Simulation summary

With GGA-PBEsol, we obtain for ordered SnSe0.5S1.5 (No. 166) ((0001)-plane biaxial strain: +1.2%) (remark: doubtful) a mean high-frequency relative permittivity of 7.973 and an orientationally averaged refractive index in the long-wavelength limit of 2.824.